Simulation summary

Calculations on WF adsorbed on Si-terminated tetragonal WSi2(112) with rev-vdW-DF2 yield a d(W_ads–Si_surf), shortest of 2.49 Å, a shortest W(adsorbate)–W(surface) bond length of 3.23 Å and an intra-adsorbate W–F bond length of 1.88 Å.